Task: estimate the r2SCAN with HSE06 band edges result for interstitial Ba in BaTiO₃ in C222₁.
Answer: (+2/+1) charge transition level above the VBM 3.14 eV and (+2/+1) charge transition level below the CBM 0.47 eV

Q: What does DFT-HSE06 give for a substitutional Cr impurity at the Al site in Ba₂CaAl₂As₄ in C2/m?
A: The (0/−1) charge transition level above the VBM is 0.31 eV and the (0/−1) charge transition level below the CBM is 0.53 eV.

Task: estimate the DFT-HSE06 result for a complex of a substitutional Ca impurity at the La site and a substitutional Si impurity at the Al site in rhombohedral perovskite LaAlO₃.
Answer: (+1/0) charge transition level above the VBM 0.15 eV and (+1/0) charge transition level below the CBM 5.31 eV

Task: estimate the DFT-HSE06 result for a Ca vacancy defect in Ca₃HfZr₂N₆ in C2/m (site 2a at 0 0 0).
Answer: (+2/−2) charge transition level above the VBM 0.11 eV and (+2/−2) charge transition level below the CBM 1.31 eV

Q: What does DD-RSH-CAM give for Bi on N's site in antiperovskite Ca3BiN in Pm-3m?
A: The (+1/0) charge transition level above the VBM is 0.00 eV and the (+1/0) charge transition level below the CBM is 1.08 eV.

Q: What does r2SCAN with HSE06 band edges give for a substitutional Cr impurity at the Al site in hexagonal SrAl₂O₄ in P6₃ (site 6c at 0.02 0.34 0.31)?
A: The (+3/+2) charge transition level above the VBM is 0.45 eV.

Task: estimate the DFT-r2SCAN result for a substitutional Cu impurity at the Al site in non-crystalline O₆₂.₅Al₂₅Hf₁₂.₅ (mean over sites) (remark: the same calculation in HSE06 failed its lab check; a learned potential made the glass).
Answer: (+1/0) charge transition level above the VBM 0.14 eV, (0/−1) charge transition level above the VBM 1.03 eV, (−1/−2) charge transition level above the VBM 3.00 eV and (+1/−1) charge transition level above the VBM 0.58 eV

Task: estimate the DFT-HSE06 result for a H interstitial in Cu₂ZnIn₂S₅ in Cm.
Answer: (+1/−1) charge transition level above the VBM 0.96 eV and (+1/−1) charge transition level below the CBM 0.20 eV

Q: What does r2SCAN with HSE06 band edges give for a substitutional Fe impurity at the Li site in LiPrO₂ in P2₁/c (remark: further charges may be stable; 4f levels left out)?
A: The (+3/+2) charge transition level above the VBM is 0.64 eV.

Task: estimate the r2SCAN with HSE06 band edges result for a substitutional Ta impurity at the Al site in corundum (Al₂O₃).
Answer: (+2/+1) charge transition level above the VBM 4.58 eV, (+2/+1) charge transition level below the CBM 3.51 eV, (+1/0) charge transition level above the VBM 5.63 eV and (+1/0) charge transition level below the CBM 2.46 eV

Q: What does DFT-HSE06 give for a Se-on-In antisite in chalcopyrite CuInSe₂ in I4̄2d?
A: The (+1/0) charge transition level above the VBM is 0.25 eV, the (+1/0) charge transition level below the CBM is 0.60 eV, the (0/−1) charge transition level above the VBM is 0.49 eV and the (0/−1) charge transition level below the CBM is 0.37 eV.

Q: What does DD-RSH-CAM give for a P vacancy defect in Ag₂Cd₃P₁₀ in R3m (site 9b at 0.18 0.82 0.24)?
A: The (+1/0) charge transition level above the VBM is 1.02 eV, the (+1/0) charge transition level below the CBM is 0.45 eV, the (0/−1) charge transition level above the VBM is 1.13 eV and the (0/−1) charge transition level below the CBM is 0.34 eV.

Q: What does DD-RSH-CAM give for an As vacancy defect in cubic BAs?
A: The (0/−1) charge transition level above the VBM is 0.70 eV, the (0/−1) charge transition level below the CBM is 1.09 eV, the (−1/−2) charge transition level above the VBM is 1.12 eV and the (−1/−2) charge transition level below the CBM is 0.68 eV.

Task: estimate the DFT-HSE06 result for B on Si's site in K2Si2O5 in Cc (site 4a at 0.34 0.48 0.64) (remark: further charges may be stable).
Answer: (+1/0) charge transition level above the VBM 0.53 eV and (+1/0) charge transition level below the CBM 5.63 eV

Task: estimate the DFT-HSE06 result for a Ge vacancy defect in chalcopyrite BeGeP₂ (remark: further charges may be stable).
Answer: (+2/+1) charge transition level above the VBM 0.08 eV, (+2/+1) charge transition level below the CBM 1.54 eV, (+1/0) charge transition level above the VBM 0.38 eV and (+1/0) charge transition level below the CBM 1.24 eV

Task: estimate the r2SCAN+rVV10 with HSE06 band edges result for a substitutional Cl impurity at the O site in BaBi₂O₄ in C2/m (site 4i at 0.34 0 0.58) (remark: further charges may be stable).
Answer: (+1/0) charge transition level above the VBM 3.69 eV

Q: What does DFT-HSE06 give for interstitial O in Bi₂OS₂ in P4/nmm?
A: The (+4/0) charge transition level above the VBM is 0.45 eV, the (+4/0) charge transition level below the CBM is 0.83 eV, the (0/−2) charge transition level above the VBM is 1.13 eV and the (0/−2) charge transition level below the CBM is 0.15 eV.

Q: What does r2SCAN with HSE06 band edges give for a substitutional vanadium impurity at the Bi site in Bi₂Si₂O₇ in C2/m?
A: The (+2/+1) charge transition level above the VBM is 0.84 eV, the (+2/+1) charge transition level below the CBM is 2.64 eV, the (+1/0) charge transition level above the VBM is 1.57 eV, the (+1/0) charge transition level below the CBM is 1.92 eV, the (0/−1) charge transition level above the VBM is 2.69 eV and the (0/−1) charge transition level below the CBM is 0.79 eV.

Q: What does r2SCAN with HSE06 band edges give for W on Ta's site in BaTaF7 in Pa-3?
A: The (+1/0) charge transition level above the VBM is 5.13 eV, the (+1/0) charge transition level below the CBM is 2.93 eV, the (0/−1) charge transition level above the VBM is 6.34 eV and the (0/−1) charge transition level below the CBM is 1.72 eV.

Task: estimate the r2SCAN with HSE06 band edges result for a Sb vacancy defect in double perovskite Ba₂ScSbO₆.
Answer: (+2/0) charge transition level above the VBM 1.28 eV

Task: estimate the r2SCAN with HSE06 band edges result for a substitutional vanadium impurity at the Mg site in MgScGaO₄ in Imma.
Answer: (+3/+2) charge transition level above the VBM 0.96 eV, (+3/+2) charge transition level below the CBM 3.82 eV, (+2/+1) charge transition level above the VBM 2.19 eV, (+2/+1) charge transition level below the CBM 2.58 eV, (+1/0) charge transition level above the VBM 3.65 eV and (+1/0) charge transition level below the CBM 1.13 eV

Task: estimate the DFT-HSE06 result for a substitutional O impurity at the Sb site in Li₃HoSb₂ in P3̄m1 (remark: 4f levels left out).
Answer: (+1/0) charge transition level above the VBM 0.08 eV and (+1/0) charge transition level below the CBM 0.06 eV

Task: estimate the r2SCAN+rVV10 with HSE06 band edges result for a Cd vacancy defect in Cd₄TeSe₃ in P4̄3m (remark: further charges may be stable).
Answer: (+2/0) charge transition level above the VBM 0.29 eV, (+2/0) charge transition level below the CBM 1.11 eV, (−1/−2) charge transition level above the VBM 0.72 eV and (−1/−2) charge transition level below the CBM 0.68 eV

Task: estimate the r2SCAN with HSE06 band edges result for Y on Ge's site in diamond-cubic Ge in Fd-3m (remark: further charges may be stable).
Answer: (+1/−1) charge transition level above the VBM 0.03 eV and (+1/−1) charge transition level below the CBM 0.74 eV

Q: What does DFT-HSE06 give for a substitutional Ru impurity at the Si site in non-crystalline N₅₇.₁₄Si₄₂.₈₆ (mean over sites) (remark: this method failed its lab check in oxides; a learned potential made the glass)?
A: The (+1/0) charge transition level above the VBM is 0.66 eV, the (+1/0) charge transition level below the CBM is 3.55 eV, the (0/−1) charge transition level above the VBM is 1.85 eV, the (0/−1) charge transition level below the CBM is 2.36 eV, the (−1/−2) charge transition level above the VBM is 2.78 eV and the (−1/−2) charge transition level below the CBM is 1.43 eV.

Q: What does DD-RSH-CAM give for a H interstitial in InGa₂Sb₃ in Cc?
A: The (+1/−1) charge transition level above the VBM is 0.47 eV and the (+1/−1) charge transition level below the CBM is 0.27 eV.

Task: estimate the DD-RSH-CAM result for a substitutional Zr impurity at the Y site in YSc₂In₃Se₆ in C2/m.
Answer: (+1/0) charge transition level above the VBM 0.44 eV and (+1/0) charge transition level below the CBM 0.32 eV

Q: What does DFT-HSE06 give for a Zn vacancy defect in ilmenite-type ZnGeO₃ in R3̄ (remark: further charges may be stable)?
A: The (+3/+2) charge transition level above the VBM is 0.72 eV.

Task: estimate the r2SCAN with HSE06 band edges result for interstitial B in orthorhombic BiB₃O₆ (remark: further charges may be stable).
Answer: (+3/+1) charge transition level above the VBM 3.14 eV, (+3/+1) charge transition level below the CBM 2.23 eV, (+1/0) charge transition level above the VBM 4.76 eV, (+1/0) charge transition level below the CBM 0.61 eV, (0/−1) charge transition level above the VBM 5.30 eV and (0/−1) charge transition level below the CBM 0.07 eV

Q: What does r2SCAN with HSE06 band edges give for a substitutional W impurity at the Ta site in double perovskite Sr₂NdTaO₆ (remark: further charges may be stable; 4f levels left out)?
A: The (+1/0) charge transition level above the VBM is 4.14 eV, the (+1/0) charge transition level below the CBM is 1.13 eV, the (0/−1) charge transition level above the VBM is 4.59 eV, the (0/−1) charge transition level below the CBM is 0.68 eV, the (−1/−2) charge transition level above the VBM is 5.06 eV and the (−1/−2) charge transition level below the CBM is 0.21 eV.

Q: What does DD-RSH-CAM give for a Mo-on-Lu antisite in Na₂LuMoO₄(PO₄) in Ibca?
A: The (0/−1) charge transition level above the VBM is 6.46 eV and the (0/−1) charge transition level below the CBM is 1.73 eV.

Task: estimate the r2SCAN with HSE06 band edges result for interstitial O in A-type Y₂O₃.
Answer: (+2/0) charge transition level above the VBM 0.04 eV